bare Ru(0001), surface Ru atom (bonded to 9 Ru, and to Al of the adsorbate; level with the adsorbate-free surface's top heavy atom; one of 3 alike) beside reacted AlMe3 (split into CH3Al (on Ru) and 2 × CH3 (on Ru)), coverage 0.99 per nm² by PBEsol ΔSCF on r²SCAN+rVV10 geometries (remark: its lab check passed, but had no case like this; other products may be lower) -> Ru 3d5/2 core-level binding energy (CLBE, Fermi-level reference, aligned to one measured peak) 279.61 eV, Ru 3d5/2 core-level shift with respect to the substrate line -0.39 eV